DFT results

| Compound | Symmetry | Functional | Density [g/cm³] | Energy above competing phases [meV/atom] | Cohesive energy [eV/atom] |
|---|---|---|---|---|---|
| Tl2PtS2 | Immm | r2SCAN+rVV10 | 9.29 | 28 | 3.84 |
| K2Mn2ReO6 | C2/m | r²SCAN | 5.13 | 104 | 4.85 |